| Compound | System | Theory | Remark | Result |
|---|---|---|---|---|
| β-Si3N4(0001) (NH2: 6.0 nm⁻², NH: 6.0 nm⁻²) | etch step (*N)2(*NH)SiBr + H2O(g) → (*N)2SiBr(OH)···*NH2 (H2O adding across the Si-N back bond (to *NH)), 1.50 nm² cell | RPBE//r²SCAN+rVV10 | not checked against measurements | adsorption energy before reaction (negative if bound) -0.05 eV |
| α-cristobalite SiO2(101) with 4.9 Q3 silanols (single Si-OH) per nm² | reaction O-Mo(NtBu)2(NMe2)* + H → O-Mo(NtBu)2(NMeCH2)* + H2 (hydrogen abstraction by a radical; following O-H* + Mo(NtBu)2(NMe2)2 → O-Mo(NtBu)2(NMe2)* + HNMe2; the grafted Mo is bonded to one O of the surface), 1.63 nm² cell | RPBE//r²SCAN+rVV10 | not checked against measurements | adsorption energy before reaction (negative if bound) 0.05 eV; reaction energy (from the separated reactants to the separated products) -0.85 eV; reaction energy (from the separated reactants to the adsorbed products, before desorption) -0.81 eV; desorption energy of the gaseous product -0.04 eV |
| Si(111), with one Cl on each top Si atom | etch step Cl2(g) → Cl (held as an anion, near the surface but with no covalent bond to it) + Cl (on its neighbour Si and a further Si), with the surface's Si-Si parted (the first reaction of Cl2 near the Si-Si back bond of (*Si)3SiCl), 1.15 nm² cell | HSE06-D3(BJ)//r²SCAN+rVV10 | not checked against measurements | adsorption energy before reaction (negative if bound) -0.16 eV; reaction energy (from the separated reactants to the product) 1.49 eV |
| bare TiN film surface, (100) orientation | reaction HfCl4 → HfCl3* + Cl* (dissociative adsorption), 1.16 nm² cell | r²SCAN+rVV10 | not checked against measurements | adsorption energy before reaction (negative if bound) -3.68 eV |
| otherwise H-covered Si(001)-2×1, with one Sn atom in the nearest like top site that isn't bonded to the site | reaction SiHCl3(g) → SiHCl2* + Cl* (dissociative adsorption) at the two atoms of one dimer (bare Si and bare Si), 2.36 nm² cell | RPBE//r²SCAN+rVV10 | not checked against measurements | adsorption energy before reaction (negative if bound) 0.15 eV; reaction energy (from the separated reactants to the product) -1.57 eV |
| clean Ge(001)-(2×1) surface | reaction AsH2C(CH3)3(g) → AsHC(CH3)3* + H* (dissociative adsorption) at the two atoms of one dimer (bare Ge and bare Ge), 2.56 nm² cell | RPBE//r²SCAN+rVV10 | not checked against measurements | adsorption energy before reaction (negative if bound) -0.27 eV; reaction energy (from the separated reactants to the product) -0.65 eV |
| H-terminated Si0.5Ge0.5(100)-(2×1) with one H per dimer atom | reaction Si-H* + ZrCl4 → Si-ZrCl3* + HCl (ligand exchange on a hydrogen-ended surface), 1.22 nm² cell | rev-vdW-DF2//r²SCAN+rVV10 | not checked against measurements; one random arrangement of the alloy | adsorption energy before reaction (negative if bound) -0.45 eV; reaction energy (from the separated reactants to the separated products) 1.29 eV; reaction energy (from the separated reactants to the adsorbed products, before desorption) 0.92 eV; desorption energy of the gaseous product 0.37 eV |
| clean Si(001)-2×1, with one C atom just under the site | reaction GeH4(g) → GeH3* + H* (dissociative adsorption) at the two atoms of one dimer (bare Si and bare Si), 2.36 nm² cell | rev-vdW-DF2//r²SCAN+rVV10 | not checked against measurements | adsorption energy before reaction (negative if bound) -0.39 eV; reaction energy (from the separated reactants to the product) -2.33 eV |
| H:In0.5Ga0.5P(001)-2×2 | reaction CH3(g) + H* → CH4(g) (abstraction by a radical) at a surface P atom, one H on each dimer, 1.28 nm² cell | RPBE//r²SCAN+rVV10 | not checked against measurements; one random arrangement of the alloy | adsorption energy before reaction (negative if bound) 0.02 eV; reaction energy (from the separated reactants to the separated products) -1.48 eV; reaction energy (from the separated reactants to the adsorbed products, before desorption) -1.34 eV; desorption energy of the gaseous product -0.15 eV |
| clean AlN(0001)-2×2 with Al adatoms | reaction NH3(g) → NH2* + H* (dissociative adsorption; NH2 goes to the Al rest atom and H to the Al adatom) at an adatom and the nearest rest atom (bare Al and bare Al), 1.00 nm² cell | r²SCAN+rVV10 | not checked against measurements | adsorption energy before reaction (negative if bound) -2.12 eV; reaction energy (from the separated reactants to the product) -2.11 eV |
| hydroxylated monoclinic HfO2(-111), with 2.3 terminal OH and 2.3 bridging OH per nm² | reaction O-MoCl4* + H2O → O-MoCl3(OH)* + HCl (co-reactant's ligand exchange; following O-H* + MoCl5 → O-MoCl4* + HCl; the grafted Mo is bonded to two O of the surface), 1.31 nm² cell | RPBE//r²SCAN+rVV10 | not checked against measurements | adsorption energy before reaction (negative if bound) -0.83 eV; reaction energy (from the separated reactants to the separated products) 0.40 eV; reaction energy (from the separated reactants to the separated products, at the best site found) -0.08 eV; reaction energy (from the separated reactants to the adsorbed products, before desorption) 0.31 eV; desorption energy of the gaseous product 0.08 eV |
| (0001) surface of fluorinated α-Al2O3, 15.3 F atoms/nm² | ligand transfer F* + Hacac → acac* + HF, which hands acac to a top Al atom (originally bonded to 3 O and 3 F), 1.37 nm² cell | r²SCAN+rVV10 | not checked against measurements | adsorption energy before reaction (negative if bound) -0.48 eV; reaction energy (from the separated reactants to the separated products, in the surface's lowest form found) 1.63 eV |
| surface-fluorinated wurtzite ZnO(10-10), θ(F) = 11.9 nm⁻² | ligand transfer F* + BCl3 → Cl* + BFCl2, which hands Cl to a top Zn atom (originally bonded to 4 F and 1 O), 1.34 nm² cell | RPBE//r²SCAN+rVV10 | not checked against measurements; the surface is metastable, as it has a lower form | adsorption energy before reaction (negative if bound) 0.22 eV; reaction energy (from the separated reactants to the separated products) -0.95 eV; reaction energy (from the separated reactants to the adsorbed products, before desorption) -0.68 eV; desorption energy of the gaseous product -0.27 eV |